Simulation summary

| Compound | System | Theory | Remark | Result |
|---|---|---|---|---|
| calcium–chromium neutral-atom pair in isolation | lowest state found, positive when the dipole vector (− to +) points toward Cr | scalar-relativistic r2SCAN | - | dipole moment μ at an interatomic distance of 0.5 Å -2.65 D; dipole moment μ at an interatomic distance of 0.6 Å 1.59 D; dipole moment μ at an interatomic distance of 0.7 Å 2.13 D; dipole moment μ at an interatomic distance of 0.8 Å 1.49 D; dipole moment μ at an interatomic distance of 0.9 Å 0.91 D; dipole moment μ at an interatomic distance of 1 Å 1.03 D |
| gaseous Sc(CH3)Br2 | - | ωB97X-D3(BJ) | - | dipole moment μ 1.66 D |
| gaseous IrHCp(OH)(CO) | - | ωB97X-D3(BJ) | - | dipole moment μ 3.99 D |
| gaseous In(allyl) | name: (allyl)indium | ωB97M-V without VV10//ωB97X-D3(BJ) | a structure keeps a stray imaginary mode | μ 0.77 D |
| gaseous Si(SiH3)F2 | name: difluoro(silyl)silicon | ωB97M-V without VV10//ωB97X-D3(BJ) | - | μ 1.80 D |
| gaseous GaBr3(C2H4) | - | PBE0-D3(BJ) | - | electric dipole moment 3.71 D; highest occupied molecular orbital (HOMO) energy -8.21 eV; calculated E_gap (HOMO-LUMO) 6.38 eV; vibrational zero-point energy 147.5 kJ/mol; S⦵(298 K) 442 J/(mol K); harmonic vibrational frequency of the most intense IR band 1044 1/cm |
| gaseous IrCp(CO)(CNMe) | name: carbonyl(cyclopentadienyl)(methyl isocyanide)iridium | ωB97M-V without VV10//ωB97X-D3(BJ) | - | μ 3.90 D |
| gaseous ZnMe2(PMe3) | name: dimethyl(trimethylphosphine)zinc | ωB97M-V without VV10//ωB97X-D3(BJ) | - | μ 4.50 D |
| gaseous Si(SiH3)Cl | name: chloro(silyl)silicon | ωB97M-V without VV10//ωB97X-D3(BJ) | - | μ 1.00 D |
| gaseous CF2I | name: difluoroiodomethyl radical | ωB97M-V without VV10//ωB97X-D3(BJ) | - | μ 0.74 D |
| gaseous Ti(SiH2Cl)CpCl2 | - | ωB97X-D3(BJ) | - | dipole moment μ 4.29 D |
| gaseous Ge(OH) | name: hydroxogermanium | ωB97M-V without VV10//ωB97X-D3(BJ) | - | μ 1.31 D |
| gaseous RuH(CO)4 | name: tetracarbonylhydridoruthenium | ωB97M-V without VV10//ωB97X-D3(BJ) | - | μ 0.79 D |
| gaseous CrO | - | PBE0-D3(BJ) | - | electric dipole moment 4.11 D; highest occupied molecular orbital (HOMO) energy -6.02 eV; calculated E_gap (HOMO-LUMO) 3.18 eV; vibrational zero-point energy 5.3 kJ/mol; S⦵(298 K) 238 J/(mol K); harmonic vibrational frequency of the most intense IR band 880 1/cm |
| gaseous [GeBr2]2 | - | PBE0-D3(BJ) | - | electric dipole moment 1.31 D; highest occupied molecular orbital (HOMO) energy -7.56 eV; calculated E_gap (HOMO-LUMO) 5.30 eV; vibrational zero-point energy 10.2 kJ/mol; S⦵(298 K) 464 J/(mol K); harmonic vibrational frequency of the most intense IR band 187 1/cm |
| gaseous TaHCl | name: chlorohydridotantalum | ωB97M-V without VV10//ωB97X-D3(BJ) | a ground state's spin is unsure | μ 1.73 D |